We ran hybrid DFT (HSE06) on HgZn3S4 [P-43m] and found that its calculated smallest valence-to-conduction band gap at the same k-point is 2.409 eV. We ran hybrid DFT (HSE06) on ordered Mg0.8Zn0.2S [I-4m2, no. 119] and found that its calculated smallest valence-to-conduction band gap at the same k-point is 4.175 eV and its hole effective mass (harmonic mean over directions) is 0.747 m₀. We ran DD-r2SCANH on K2AgF3 [Immm, no. 71] and found that its calculated smallest valence-to-conduction band gap at the same k-point is 7.103 eV. When ordered Sc0.5In0.25Al0.25N [P2/m, no. 10] is calculated with DSH, the calculated smallest valence-to-conduction band gap at the same k-point is 3.045 eV. When Sr2TaNO3 [Cmcm, no. 63] is calculated with SCAN, the calculated smallest valence-to-conduction band gap at the same k-point is 1.351 eV. We ran DFT (PBEsol) on PbCd2Te3 [Imm2, no. 44] and found that its calculated smallest valence-to-conduction band gap at the same k-point is 1.491 eV. When ordered In0.4Al0.6As [I-4m2, no. 119] (at 3 GPa) is calculated with hybrid DFT (HSE06), the calculated smallest valence-to-conduction band gap at the same k-point is 1.943 eV. We ran hybrid DFT (HSE06) on Al2BP3 [P3m1, no. 156] (-1% biaxial strain in the (0001) plane) and found that its calculated smallest valence-to-conduction band gap at the same k-point is 2.221 eV. When BaSi6N8O [Imm2] is calculated with DFT (r2SCAN), the calculated smallest valence-to-conduction band gap at the same k-point is 4.903 eV. We ran DFT (PBEsol) on PbN3Cl [P21/m] (+0.8% uniaxial strain along [001]) and found that its calculated smallest valence-to-conduction band gap at the same k-point is 2.789 eV. When LiAlC2O6 [R-3, no. 148] is calculated with DD-r2SCANH, the calculated smallest valence-to-conduction band gap at the same k-point is 9.500 eV. We ran r2SCAN+rVV10 on Sr3PbSe4 [P4/mmm, no. 123] (+0.5% biaxial strain in the (001) plane) and found that its calculated smallest valence-to-conduction band gap at the same k-point is 1.604 eV.